Formula & Symmetry & Case & Theory & Remark & Result & experiment \\
\hline
PdIr2Y3 & P4/mmm & - & GGA-PBEsol & doubtful & basal-plane resistivity due to electron-phonon scattering at 300 K 12.86 micro-ohm cm; total EPC strength λ 0.206 & - \\
Pt2HfCa & P4/mmm & keeping the CaHfNi2 lattice & GGA-PBEsol & - & basal-plane resistivity due to electron-phonon scattering at 300 K 11.49 micro-ohm cm; ρph(300 K) along c 14.82 micro-ohm cm; total EPC strength λ 0.357; mean free path of electrons at 300 K 8.998 nm & - \\
Ir2RhTa & P4/mmm & - & r²SCAN & - & basal-plane resistivity due to electron-phonon scattering at 300 K 8.158 micro-ohm cm; ρph(300 K) along c 8.619 micro-ohm cm; total EPC strength λ 0.217; mean free path of electrons at 300 K 17.56 nm & - \\
bcc tantalum & - & +1.2% strain applied along the [111] axis & GGA-PBEsol & - & basal-plane resistivity due to electron-phonon scattering at 300 K 12.95 micro-ohm cm; ρph(300 K) along c 12.93 micro-ohm cm; total EPC strength λ 0.968; mean free path of electrons at 300 K 3.563 nm & unstrained Ta (Im-3m): electron–phonon coupling constant 0.65 (by McMillan's formula, from Tc and Debye temperature, mu* = 0.13); unstrained Ta (bcc, Im-3m): resistivity 12.4 μΩ cm (291 K); unstrained Ta (body-centered cubic, Im-3m): resistivity 13.5 μΩ cm (293 K) \\